DFT results

According to PBEsol, Bi4P3Se (Pm, #6) has a ⟨d_NN⟩ (P site, 6-fold coordination) of 2.923 Å. According to PBEsol, α-WO3 (P4/ncc, #130) (-0.75% uniaxial strain along [001]) (remark: doubtful: the reference from which the result counts may be unsound) has a strain energy of -0.734 meV per atom. At the HSE06+BSE level, MnSe (P-3m1, #164) shows a reflectivity at 589 nm of 20.31 % and an index of refraction at 589 nm of 2.641. In experiments on MnSe (Fm-3m), the refractive index is 2.83 (extrapolated to infinite wavelength). According to r2SCAN, NbAl2Co (I4/mmm, #139) (spins alternating (110) planes) (remark: doubtful: it includes the strain energy of another functional's geometry) has an energy difference ΔE relative to the calculation started from ferromagnetic (FM) order of -86.60 meV per Co atom.